{"compound": "tetragonal ZrO₂", "system": "Fe in an interstitial position", "method": "hybrid DFT (HSE06)", "remark": "a lower state may be missing; a further charge may be stable; this method missed its lab check", "maximum stable charge state [e]": 6, "lower limit of the stable charge states [e]": 0.00}
{"compound": "As1 Ga1", "system": "Zn in an interstitial position", "method": "hybrid DFT (HSE06)", "remark": "a lower state may be missing; this method missed its lab check", "maximum stable charge state [e]": 2, "lower limit of the stable charge states [e]": 0.00}
{"compound": "Dy2O3", "space_group": "Ia-3", "system": "interstitial Zn", "method": "hybrid DFT (HSE06)", "remark": "a lower state may be missing; this method missed its lab check", "maximum stable charge state [e]": 2}
{"compound": "alpha-SnO", "space_group": "P4/nmm, tetragonal", "system": "Na in an interstitial position", "method": "r²SCAN+rVV10 with HSE06 band edges", "remark": "a lower state may be missing; this method missed its lab check", "maximum stable charge state [e]": 1, "lower limit of the stable charge states [e]": 0.00}
{"compound": "Si2ON2", "space_group": "Cmc21", "system": "Cu on Si's site", "method": "r²SCAN with HSE06 band edges", "remark": "this method missed its lab check", "maximum stable charge state [e]": 1, "lower limit of the stable charge states [e]": -3}
{"compound": "wurtzite CdS", "space_group": "P6₃mc, hexagonal", "system": "Si in an interstitial position", "method": "r²SCAN+rVV10 with HSE06 band edges", "remark": "a further charge may be stable; a lower state may be missing; the guest may have taken a host atom's site", "maximum stable charge state [e]": 4}
{"compound": "monoclinic As2Se3", "space_group": "P21/c", "system": "interstitial Ru", "method": "DD-RSH-CAM", "remark": "a lower state may be missing; this method missed its lab check", "maximum stable charge state [e]": 2, "lower limit of the stable charge states [e]": -2}
{"compound": "zincblende BP", "system": "Cl at the P position", "method": "r²SCAN with HSE06 band edges", "remark": "a further charge may be stable", "maximum stable charge state [e]": 2, "lower limit of the stable charge states [e]": 0.00}